DFT results

[r2SCAN+rVV10] a free-standing (001) film of 6 cation layers cut from tetragonal (P42/nmc) HfO2, indexed on a 3.6 × 3.6 × 5.2 Å cell, at -1.5% biaxial strain, bare (remark: not checked against measurements; the k-mesh can miss a band edge): E_vac − E_VBM averaged over both surfaces = 7.88 eV, average electron affinity (EA) of the top and bottom surfaces = 3.54 eV, calculated band gap Eg (counting any surface states) = 4.35 eV
[one-shot HSE06 on r2SCAN+rVV10 orbitals and geometries] a free-standing (-101) film of 8 cation layers cut from monoclinic (P21/c) Hf0.5Zr0.5O2, Hf and Zr in alternate planes, with 3 HF taken up on each face per 35 Å² cell (remark: this method missed its lab check; sensitive to the arrangement of H; the k-mesh can miss a band edge): mean bulk-based ionization potential (IP) of the top and bottom surfaces = 8.79 eV
[HSE06 on r2SCAN+rVV10 geometries] slab model of the orthorhombic Pca21 ZrO₂ (100) surface (free-standing, 6 cation layers), polar axis c, with 1 × (O replaced by 2 F) on each face per 26 Å² cell (remark: not checked against measurements; the k-mesh can miss a band edge): E_vac − E_VBM averaged over both surfaces = 9.09 eV, average electron affinity (EA) of the top and bottom surfaces = 3.37 eV, calculated band gap Eg (counting any surface states) = 5.72 eV